First-principles data

formula; system; theory; remark; k_t^2 [%]
wz-AlN:Mg,Mo with 12.5% Mg and 4.17% Mo as percentages of all cation sites; fully relaxed, single Al40Mg6Mo2N48 SQS; DFT-LDA; the same calculation in r2SCAN+rVV10 missed its lab check; 12.8
wz-Al0.75Sc0.25N:Mg,Hf with 4.17% Mg and 4.17% Hf as percentages of all cation sites; fully relaxed, single Al32Sc12Hf2Mg2N48 SQS; r2SCAN+rVV10; this method missed its lab check; 18.5
wurtzite Al0.83Sc0.17N with Gd on 8.33% of the cation sites; stress-free, one quasi-random Al36Sc8Gd4N48 cell; r2SCAN meta-GGA; the same calculation in r2SCAN+rVV10 missed its lab check; 12.8
Zn0.67Mg0.33O:Se (wurtzite, 2.08% of anion sites substituted); fully relaxed, single Zn32Mg16O47Se SQS; DFT-LDA; not checked against measurements; 12.5
wz-AlN:Sr,Hf with 4.17% Sr and 4.17% Hf as percentages of all cation sites; fully relaxed, single Al44Sr2Hf2N48 SQS; DFT (PBEsol); the same calculation in r2SCAN+rVV10 missed its lab check; 9.2
wurtzite GaN with Sc on 8.33% of the cation sites; (0001) film at -3% biaxial strain, one quasi-random Ga44Sc4N48 cell; r2SCAN meta-GGA; not checked against measurements; 0.5
wz-Al0.75Sc0.25N:Zn,Si with 2.08% Zn and 2.08% Si as percentages of all cation sites; fully relaxed, single Al34Sc12SiZnN48 SQS; DFT (PBEsol); the same calculation in r2SCAN+rVV10 missed its lab check; 16.2
wurtzite ZnO alloyed with Be at 8.33% of the cation sites; (0001)-oriented film at +2% biaxial strain, single Zn44Be4O48 special quasirandom structure; r2SCAN meta-GGA; not checked against measurements; 11.9